DFT results

Compound & Symmetry & Method & Result \\
\hline
LaMnSi & P4/nmm & DFT (PBEsol) & formation enthalpy -0.48 eV/atom \\
RuGa$_{15}$Si$_8$Te$_8$ & C2 & r2SCAN+rVV10 & elastic shear modulus 33 GPa; elastic modulus 83 GPa \\